Calculated properties

formula & system & functional & remark & result \\
\hline
*SiH(CH$_{3}$)$_{3}$ → *Si(CH$_{3}$)$_{3}$ + *H on Mo(110) predosed with silicon to 10.7 atoms nm⁻² & slab area 1.12 × 10⁻¹⁴ cm² per cell & optB88-vdW//rev-vdW-DF2 & the same calculation in rev-vdW-DF2 missed its lab check on clean surfaces' barriers & forward activation barrier from the adsorbed reactant 0.27 eV; apparent activation energy relative to the gas-phase reactant -0.30 eV \\
reaction Rh(EtCp)(CO)2* → Rh(CO)2* + (EtCp)* on Rh(111) precovered with 7.6 CO per nm² & slab area 1.57 × 10⁻¹⁴ cm² per cell & RPBE//rev-vdW-DF2 & only an estimate, as no saddle converged & forward activation barrier from the adsorbed reactant 2.00 eV; transition-state destabilization relative to the clean surface, both energies referenced to the gas (positive = less stable) 2.33 eV \\
reaction Ir(MeCp)(cod)* → Ir(MeCp)* + cod* on Ir(111) precovered with 5.6 NH per nm² & 1.61 nm² cell, cod: 1,5-cyclooctadiene & RPBE//rev-vdW-DF2 & the layer has a lower arrangement that the search missed; the search may have missed a lower arrangement of the layer; the path may rise further; only an estimate, as no saddle converged; the reactant is unbound in this method, so this means little & forward activation barrier from the adsorbed reactant 2.53 eV \\
reaction Ru(Me-amd)2(CO)2* → Ru(Me-amd)2(CO)* + CO* on Ru(10-15) precovered with 5.9 CO per nm² & 1.69 nm² cell, Me-amd: N,N'-dimethylacetamidinate & r²SCAN+rVV10//rev-vdW-DF2 & the same calculation in rev-vdW-DF2 missed its lab check on clean surfaces' barriers; the saddle has no imaginary mode on a rigid slab & forward activation barrier from the adsorbed reactant 0.67 eV; transition-state destabilization relative to the clean surface, both energies referenced to the gas (positive = less stable) 0.38 eV \\
reaction Al(CH3)2(Cp)* → Al(CH3)(Cp)* + CH3* on Al-terminated NiAl(100) & - & optB88-vdW//rev-vdW-DF2 & the same calculation in rev-vdW-DF2 missed its lab check; an adsorbate's ring lies on the surface, and has nearly left its metal & forward activation barrier from the adsorbed reactant 0.49 eV \\